DFT results

HfZrO4 (Pc), vacancy of O next to interstitial H, on the O site with 2 Hf + 2 Zr neighbours at a mean 2.19 Å, net spin 1 μB at charge 0 and 0 μB at charge -1, in a metastable form at charge 0 | DFT-r2SCAN (remark: one charge is never the lowest (negative U); such values missed their lab check) | relaxation energy (charge 0, from the geometry of charge -1): 0.98 eV | relaxation energy (charge -1, from the geometry of charge 0): 0.78 eV
gas-phase insertion TaH3Cp2 + GeH2 → TaH2(GeH3)Cp2 | transition-state theory with Eckart tunneling on r²SCAN-D4//ωB97X-D3(BJ) (remark: the same calculation in ωB97M-V missed its lab check on rates; in ωB97M-V at 300 °C it's limited by collisions, so only an upper bound; overstated, as the saddle lies below the reactants; may be far slower at low pressure) | log10 of the rate constant in cm³ molecule⁻¹ s⁻¹ (100 °C, high-pressure limit): -9.5 | log10 of the rate constant in cm³ molecule⁻¹ s⁻¹ (200 °C, high-pressure limit): -9.5 | log10 of the rate constant in cm³ molecule⁻¹ s⁻¹ (300 °C, high-pressure limit): -9.5 | log10 of the rate constant in cm³ molecule⁻¹ s⁻¹ (400 °C, high-pressure limit): -9.4
Mn on the Si sublattice at the (101) twin in C54 TiSi2, 2.49 solute atoms nm⁻², cell setting with a shortest and c longest | r²SCAN + Landauer transport (remark: this method missed its lab check on pure metals' clean boundaries; what a magnetic solute adds depends strongly on the functional; may not be converged) | specific resistance added to the clean boundary's: 0.295 fΩ m² | specific resistance: 1.28 fΩ m² | mean electron reflection probability: 45.1 % | Landauer conductance per area: 0.3533 ×10¹⁵ S/m²
a-InGaZnO (In:Ga:Zn = 2:1:2), O atom (bonded to 2 In and 1 Zn at 1.93 to 2.19 Å), melt-quench model no. 5, without defects | DFT-r2SCAN (remark: such values missed their lab check; a learned potential made the glass) | quadrupole coupling C_Q of ¹⁷O: 5.43 MHz | field-gradient asymmetry η: 0.19